Compound, Space group, System, Theory, Remark, Quadrupole coupling eQVzz/h of ¹⁷O [MHz], Net spin on the atom (in its Voronoi cell) [electrons]
alpha-Al2O3, R-3c, "interstitial C, charge +1, spin 1/2, about C1 symmetry, nucleus: O with 4 Al at 1.86 to 2.00 Å, 2.4 Å from the atom with the most spin", r²SCAN on HSE06 geometries, this charge is never the stable one, 2.75, 0.051